crystal	symmetry	system	functional	net spin moment [μB per atom]
CoMo2Ni	I4/mmm, tetragonal	-	hybrid DFT (HSE06)	0.2
CrFePt6	P4/mmm, tetragonal	(1,1) superlattice	DFT (LDA)	0.8
Co4CuFe3	P4/mmm, tetragonal	-	DFT (r2SCAN)	1.9
MnSeTe	-	atomically thin sheet	mTASK	1.0
ordered CrRuFeIn0.5Ga0.5	P-4m2, tetragonal	(1,1) superlattice	r²SCAN+SOC	0.8
NiPt2	I4/mmm, tetragonal	-	DFT (r2SCAN)	0.6
FeGaMnNi4Si	P4mm, tetragonal	(2,2) superlattice	DFT-PBEsol	0.9
CoZr2	I4/mmm, tetragonal	-	WC	0.2